Simulation summary

Task: estimate the DFT (r2SCAN) result for the neutral point defect V_Ni in CaSc4NiO8 [No. 160] (56-atom supercell).
Answer: net spin moment of the cell 4 μB and largest spin moment on one atom 1.660 μB

Task: estimate the DFT (PBEsol) result for Ga substituting for Fe in Na2FeSe2 [Ibam] (1 in 6) (remark: not the ground state).
Answer: net spin moment of the cell 19 μB and largest spin moment on one atom 3.135 μB

Q: What does AM05 give for the point defect Ge_As in K2NaInAs2 [No. 15] (1 out of 8)?
A: The net spin moment of the cell is 1 μB and the largest spin moment on one atom is 0.241 μB.

Q: What does TASK give for the point defect Sr_Ba (site 2 of 2) in Ba4NiSbO8 [No. 10] (1 out of 8)?
A: The net spin moment of the cell is 2.008 μB and the largest spin moment on one atom is 1.005 μB.

Q: What does BLYP give for the point defect K_W (5-fold site) in triclinic La2W2O9 (1 out of 4)?
A: The net spin moment of the cell is 5 μB and the largest spin moment on one atom is 1.063 μB.

Q: What does TASK give for I substituting for S (site 2 of 2) in SiS2 [P21/c] (1 in 24)?
A: The net spin moment of the cell is 1 μB and the largest spin moment on one atom is 0.306 μB.

Task: estimate the DFT (PBEsol) result for the point defect Se_I (site 1 of 2) in CsRb2YI6 [No. 146] (1 out of 18).
Answer: net spin moment of the cell 1 μB and largest spin moment on one atom 0.464 μB

Task: estimate the DFT (r2SCAN) result for the point defect Zn_Al in antiperovskite Y3AlC (1 out of 8) (remark: doubtful).
Answer: net spin moment of the cell 0.482 μB and largest spin moment on one atom 0.132 μB

Q: What does DFT (r2SCAN) give for the neutral point defect Cu_i in ordered Mg0.2Zn0.8S0.6Te0.4 [No. 8] (30-atom supercell) (remark: doubtful: the moment doesn't fit the electron count, so bands are partly filled on this k-mesh)?
A: The net spin moment of the cell is 0.875 μB and the largest spin moment on one atom is 0.078 μB.

Task: estimate the DFT (r2SCAN) result for the point defect Cr_Zn (site 3 of 3) in 6H-zinc sulfide (1 out of 18).
Answer: net spin moment of the cell 4 μB and largest spin moment on one atom 3.469 μB

Q: What does DFT (r2SCAN) give for the point defect N_O in ordered Ba0.5Sr0.5O [No. 187] (1 out of 18)?
A: The net spin moment of the cell is 1 μB and the largest spin moment on one atom is 0.556 μB.

Q: What does DFT-LDA give for a neutral Be vacancy (site 2 of 2) in Be2ZnTe3 [Cc] (36-atom cell) (remark: doubtful)?
A: The net spin moment of the cell is 0.422 μB and the largest spin moment on one atom is 0.045 μB.

Q: What does B3LYP give for Se substituting for B in Mg3BN3 [P63/mmc] (25% Se) (remark: doubtful)?
A: The net spin moment of the cell is 0.500 μB and the largest spin moment on one atom is 0.112 μB.

Q: What does r²SCAN+D3(BJ)-ATM give for the point defect F_O (site 2 of 2) in TiSn2O6 [No. 136] (1 out of 24)?
A: The net spin moment of the cell is 1 μB and the largest spin moment on one atom is 0.229 μB.

Q: What does hybrid DFT (HSE06) give for the point defect Ti_Au in NbAu2 [No. 191] (1 out of 18) (remark: doubtful)?
A: The net spin moment of the cell is 2.771 μB.

Task: estimate the DFT (r2SCAN) result for the point defect Mn_Ti in lithium niobate-type magnesium titanate (1 out of 8).
Answer: net spin moment of the cell 3 μB and largest spin moment on one atom 2.596 μB

Q: What does BEEF-vdW give for the neutral point defect V_Sn in CdSnGeO5 [No. 15] (32-atom supercell)?
A: The net spin moment of the cell is 4 μB and the largest spin moment on one atom is 0.760 μB.

Task: estimate the DFT (PBEsol) result for Cd substituting for Sc (site 1 of 2) in Lu3ScO6 [R-3] (1 in 4).
Answer: net spin moment of the cell 1 μB and largest spin moment on one atom 0.088 μB

Q: What does HSEsol give for S substituting for Br in K2OsBr6 [Fm-3m] (16.7% S) (remark: doubtful: a missing or small moment may come from starting with too little spin, or none)?
A: The net spin moment of the cell is 1 μB and the largest spin moment on one atom is 0.495 μB.

Task: estimate the TM result for the point defect Pt_V in tetragonal lanthanum vanadate [No. 141] (Pt doping level: 12.5%).
Answer: net spin moment of the cell 1.001 μB and largest spin moment on one atom 0.442 μB

Task: estimate the DFT (r2SCAN) result for the point defect Al_Ni in spinel nickel germanate (1 out of 8).
Answer: net spin moment of the cell 13.04 μB and largest spin moment on one atom 1.633 μB

Task: estimate the DFT (PBEsol) result for the neutral point defect V_Ag in K2NaAg3C6N6 [No. 162] (36-atom supercell).
Answer: net spin moment of the cell 1 μB and largest spin moment on one atom 0.175 μB

Q: What does DFT (PBEsol) give for the point defect Zr_Cu in chalcopyrite CuBS2 (1 out of 10) (remark: doubtful: the moment doesn't fit the electron count, so bands are partly filled on this k-mesh)?
A: The net spin moment of the cell is 2.359 μB and the largest spin moment on one atom is 0.811 μB.

Q: What does B3LYP give for the neutral point defect V_Ba in BaMg2S3 [No. 71] (30-atom supercell) (remark: doubtful)?
A: The net spin moment of the cell is 2 μB.